Ca4N2Se (space group Cmcm), at 20 GPa | HSE06 | computed direct band gap: 2.199 eV
YSc₂Al₂N₅ (space group C2/m), -1% (001) biaxial strain | LDA | computed direct band gap: 1.047 eV
NaAgH₂S₂ (space group Pm) | PBE0 | computed direct band gap: 3.533 eV
InGa2TeSe2 (space group P3m1), +2% biaxial strain in the (0001) plane, other dimensions held | HSE06+D3 | computed direct band gap: 0.687 eV | total energy per atom referenced to zero strain: 6.309 meV/atom | average in-plane stress (σxx + σyy)/2 (tensile > 0): 1.836 GPa
karrooite (magnesium dititanate) (space group Cmcm) | r²SCAN | computed direct band gap: 3.303 eV [lab value: band gap 3.6 eV (298 K)]
AuGaSTe (space group Cc) | DSH | computed direct band gap: 2.846 eV
C4H7I2NS2 (space group Cc), at 10 GPa | rVV10 | computed direct band gap: 2.030 eV
ordered Mg₀.₄Zn₀.₆Se (space group Imm2), same cell size and shape as Mg₂Zn₃S₅ | GW (G0W0@r2SCAN) | computed direct band gap: 3.825 eV
Rb₂AgTlF₆ (space group C2/m), -1% uniaxial deformation along [100] | r²SCAN | computed direct band gap: 0.953 eV
GaB₄As₃PSb (space group P1), under 3 GPa pressure | r²SCAN | computed direct band gap: 1.931 eV
Cs₂PdHgBr₆ (space group I4/mmm), -2% uniaxial deformation along [100] | HSE06 | computed direct band gap: 2.626 eV | total energy per atom referenced to zero strain: 0.600 meV/atom | uniaxial stress (+ tensile, − compressive): -0.256 GPa
GeIBr (space group C2/m) | HSE06 | computed direct band gap: 2.744 eV
ordered CdSe₀.₅S₀.₅ (space group Pmc2₁) | rSCAN | computed direct band gap: 1.270 eV
Pb₃In₂O₆ (space group I4/mmm) | TM | computed direct band gap: 1.322 eV
RbPH (space group P1) | r²SCAN | computed direct band gap: 2.272 eV
Hf₃Pt₂NiSi₃ (space group P3m1) | DD-RSH-CAM | computed direct band gap: 1.652 eV
C16H24B2P2 (space group P-1), at 1 GPa | r2SCAN+D3(BJ) | computed direct band gap: 4.193 eV
Sc2CdGeO5 (space group P3m1) | HSE06 | computed direct band gap: 3.089 eV | median photon energy hν for optical transitions: 7.226 eV
ScSbSe3 (space group P21/m), +1.6% biaxial strain in the (001) plane, other dimensions held | r2SCAN+D3(BJ) | computed direct band gap: 1.127 eV
Pb₂BiNbO₆ (space group C2/m) | M06-SX | computed direct band gap: 3.240 eV | median photon energy hν for optical transitions: 6.927 eV
delafossite AgAlO2 (space group R-3m), -0.8% uniaxial strain along [1-100] | HSE06 | computed direct band gap: 4.180 eV | total energy per atom referenced to zero strain: 0.650 meV/atom | uniaxial stress (+ tensile, − compressive): -2.275 GPa
K2NiF4-type calcium orthogermanate | mBJ | computed direct band gap: 5.456 eV
Ga₃AlSe₃S (space group P3m1), -1.5% (0001) biaxial strain | HSE06+D3 | computed direct band gap: 2.662 eV | total energy per atom referenced to zero strain: 4.785 meV/atom | average in-plane stress (σxx + σyy)/2 (tensile > 0): -2.003 GPa
La₂YBiO₄Te₂ (space group Amm2), -1% uniaxial deformation along [010] | HSE06 | computed direct band gap: 2.033 eV